According to GGA-PBEsol, the Hf vacancy on Si-terminated C49 HfSi2(021) (ideal bulk-truncated surface) (remark: the same calculation in r2SCAN missed its lab check on pure metals' adatoms; its lowest form is Si vacancy plus Hf vacancy plus Si adatom; a lower path may exist; a lower form of the defect may exist; another, rearranged cut of this plane is lower; this ideal face wouldn't be stable in equilibrium) has a barrier height for migration along the [100] direction of 2.96 eV, a ΔE_f + ΔE_m for diffusive transport along [100], stoichiometric crystal at 300 °C of 4.02 eV, a migration barrier along [100] relative to the lowest metastable state on the path of 2.32 eV, a saddle-point energy E_sp for jumps parallel to [100], measured from the unreconstructed defect of 2.53 eV, a migration barrier across [100] of 3.56 eV and a diffusion activation energy Q = E_f + E_m across [100], stoichiometric crystal at 300 °C of 4.62 eV.